DFT results

compound, case, theory, strain energy [meV atom⁻¹], "average in-plane normal stress (+ tensile, − compressive) [GPa]"
tetragonal rutile SnO2, ε_biax = +1.5% in the (100) plane, vdW-DF-C09, 3.484, 3.116